third transition state (TS3) in the aqueous H2O2 oxidation of the In-As bond of the In(OH)2(H2O)-AsH2 cluster model of InAs, no further explicit waters, etchant at 1 mol/L, multistep oxidation; at this point: In-O forms | ωB97M-V/SMD//B3LYP-D4 | In-As Wiberg bond order (bond to the leaving group) 0.54 | IAO atomic charge at the In centre 1.45 e | IAO partial charge of the leaving arsenic atom 0.77 e | Wiberg index of the developing In···O bond 0.09
Ru(0001) surface with a (2×2) overlayer of O in hcp hollows at 0.25 ML coverage, band of the rock of CH3 bonded to N (the highest in wavenumber of 3 such; one mode per cell) at the reacting site after the step SiMe3(NMe2) → SiMe3* + NMe2*, computational cell 1.0 nm² in area | r2SCAN+rVV10 (remark: not checked against measurements; the product may have lower forms) | surface-normal component of the infrared intensity per cell 1.1 km/mol